Computed values

tetragonal Ge<sub>3</sub>Ru<sub>4</sub>Ti(100) slab (I4/mmm, tetragonal), thickness t = 8.5 Å
functional: HSE06
remark: doubtful: it includes the strain energy of another functional's geometry
γ<sub>surf</sub>: 1.84 J/m²

eta-AuSn<sub>4</sub>(010) slab (Ccce, orthorhombic), thickness t = 17.6 Å
functional: r²SCAN
γ<sub>surf</sub>: 0.46 J/m²

tetragonal AlCaSiZn<sub>2</sub>(100) slab (I-4m2, tetragonal), thickness t = 8.0 Å
functional: r²SCAN
γ<sub>surf</sub>: 0.95 J/m²

tetragonal Pd<sub>2</sub>Te(001) slab (I4/mmm, tetragonal), thickness t = 8.2 Å
functional: PBEsol
γ<sub>surf</sub>: 1.31 J/m²